formula	symmetry	case	functional	frequency at which the normalised accumulated lattice thermal conductivity for 100 nm crystallites reaches 50% [cm⁻¹]	frequency at which the normalised accumulated lattice thermal conductivity for 100 nm crystallites reaches 90% [cm⁻¹]
alpha-Bi(SeO₃)Cl	-	evaluated at temperature T = 300 K	r²SCAN	32	139
Ca3Cr3N5	P-1	at 300 K	r²SCAN	67	214
double perovskite Ba₂CaIrO₆	-	evaluated at temperature T = 600 K	r²SCAN	74	280
BaPtRuO6	P312	at 300 K	r²SCAN	68	183